Compound, Theory, Remark, Result
gas-phase reaction Al(CH3)ClF → AlCl + CH3F, r2SCAN+rVV10//PBE0-D3(BJ), the same calculation in ωB97M-V missed its lab check on main-group barriers, "ΔH‡(298 K), single step 424.4 kJ/mol"
gas-phase reaction MoHCl3(PMe3)2 → MoCl2(PMe3)2 + HCl, PBE0-D3(BJ), not checked against measurements; the products need a change of spin, one-step activation enthalpy at 298 K 181.0 kJ/mol; molar entropy of activation for one step at 298 K and 1 bar 11 J/(mol K)